Simulation summary

We ran PBEsol on La$_{6}$P$_{4}$SeS (C2/m) and found that its longitudinal speed of sound in a polycrystal is 5.003 km/s, its transverse speed of sound in a polycrystal is 2.846 km/s and its elastic Debye temperature is 316.0 K.
When Rb$_{2}$LiLuF$_{6}$ (rubidium lithium lutetium fluoride) (Fm-3m) is calculated with PBEsol, the theoretical band gap is 6.2 eV.
We ran rSCAN on the Lu-Pd-Al compound Lu$_{2}$PdAl$_{6}$ (P-3m1) (remark: doubtful: it includes the strain energy of another functional's geometry) and found that its formation energy is -0.6 eV per atom.
When Zn4SSeTe2 (R3m) is calculated with MACE-MPA-0 (machine-learned potential), the shear modulus (Hill average) is 20.70 GPa, the Young's modulus (Hill average) is 54.14 GPa, the elastic constant C11 is 78.80 GPa, the elastic constant C12 is 32.91 GPa, the elastic constant C13 is 26.22 GPa and the elastic constant C33 is 95.10 GPa.